Computed values

Compound; Symmetry; Case; Method; Remark; Result
aqueous cleavage of the Si-C bond of Si(CH2SiH3)(OH)2-CH2SiH3 (a cluster model of SiC or SiCO) by water (helped by H2PO4⁻); -; 3 additional explicit water molecules, 1 M etchant, dissociative pathway; ωB97M-V/C-PCM//B3LYP-D4; this method missed its lab check; "Gibbs energy of the reactant complex relative to the separated reactants (25 °C) 5.3 kJ/mol; Gibbs energy of the first transition state relative to the separated reactants (Si-C breaks and 2 H transfers, 25 °C) 159.1 kJ/mol; Gibbs energy of the intermediate relative to the separated reactants (with the bond broken and nothing in its place, 25 °C) 110.6 kJ/mol; Gibbs energy of the product complex relative to the separated reactants (25 °C) -81.0 kJ/mol"
amorphous MoO3 with 4.1 OH/nm² (model of the native oxide on Mo); -; "tetrakis(dimethylamido)hafnium adsorbed on a full inhibitor layer of acetylacetone (enol) (bound by Hacac + OH* → C5H7O2* + H2O; 4.1 per nm²), in-plane cell area 1.46 nm²"; r2SCAN+rVV10; "one patch of a glass that a learned potential made; the inhibitor has turned some surface atoms into loose molecules, and may etch"; height of the precursor's Hf above the undisturbed layer's top heavy atom 0.4 Å
unsupported (100) nanosheet comprising 6 cationic layers of m-Hf0.5Zr0.5O2 (P21/c); -; layered Hf/Zr ordering, 3 adsorbed H2O per face, 27 Å² surface cell; HSE06 on r2SCAN+rVV10 geometries; the same calculation in r2SCAN+rVV10 missed its lab check; "surface energy (mean of both faces, relative to the crystal and free H2O at 0 K) -0.25 J/m2; energy change from the bare film (per H2O taken up, negative if favorable) -1.123 eV"
reaction CH2N* → HCN* + H* on Si-terminated ZrSi2(021) (axes c < a < b); -; -; optB88-vdW//rev-vdW-DF2; not checked against measurements; reaction energy (each species adsorbed separately) 0.20 eV
bare W(110) slab; -; "H2O adsorbed on a full inhibitor layer of pyridine (bound by pyridine → C5H4N* + ½ H2; 4.7 per nm²), in-plane cell area 1.48 nm²"; rev-vdW-DF2//r2SCAN+rVV10; r2SCAN+rVV10 missed its lab check on layers' densities and losses; molecular adsorption energy (negative if bound) -0.21 eV
otherwise H-covered Si(110); -; band of the antisymmetric Si-Cl stretch of Cl bonded to Si (one mode per cell) at the reacting site after the step SiH2Cl2(g) → SiHCl2* + H* (at two bonded surface atoms (bare Si and bare Si)), 1.3 nm² cell; DFT-PBEsol; the product may have lower forms; mean length of the stretching bonds 2.064 Å
reaction Ru(dmpd)2(g) + 14 (CH3)2NNH2(g) → Ru(s) + 14 CH3NCH2(g) + 14 HCN(g) + 25 H2(g); -; dmpd: 2,4-dimethylpentadienyl; RPBE//rev-vdW-DF2; this method missed its lab check, putting depositions too far uphill; "electronic reaction energy 20.26 eV; reaction free energy with each gas at 1 bar (200 °C) -13.23 eV; reaction free energy with each gas at 1 bar (300 °C) -18.72 eV; reaction free energy with each gas at 1 bar (400 °C) -24.29 eV"
perovskite SrHfO3 with 1 Mg for Hf and 2 Ta for Hf in 8 formula units; -; lowest arrangement found, stress-free, space group P-1; r2SCAN+rVV10; not checked against measurements; "effective coordination number of Mg 5.9; largest displacement of Mg from its ideal site 0.00 Å; mean bond length of Ta 1.987 Å; shortest bond of Ta 1.953 Å; effective coordination number of Ta 6; largest displacement of Ta from its ideal site 0.00 Å"
gas-phase dissociative electron attachment e⁻ + TiCl3(OMe) → TiCl3 + OCH3⁻; -; -; CCSD(T)//ωB97X-D3(BJ); "not checked against measurements; some of this molecule's thresholds have a large triples correction"; thermochemical threshold energy at 0 K 2.77 eV
gas-phase dissociative ionization e⁻ + nBu → nPr + CH2⁺ + 2 e⁻; -; parent molecule: butyl radical; PBE0-D3(BJ)//ωB97X-D3(BJ); not checked against measurements; thermochemical threshold energy at 0 K 14.63 eV
gas-phase dissociative electron attachment e⁻ + MoCp(allyl)(CO) → MoCp(CO) + allyl⁻; -; -; ωB97M-V//ωB97X-D3(BJ); "not checked against measurements; a ground state's spin is unsure"; thermochemical threshold energy at 0 K 2.93 eV
wurtzite AlN; P63mc; As on N's site, charge +1, 1 unpaired electron, no free-carrier scattering, averaged over directions; r2SCAN + T-matrix and Boltzmann transport; "this method missed its lab check on dopants that give free carriers; the defect's scattering is probably a little low; leaves out scattering by the defect's spin or reorientation; rough, as it's largely extrapolated to long waves"; lattice thermal conductivity at 300 K (1e21 defects/cm³) 30.2 W/(m K)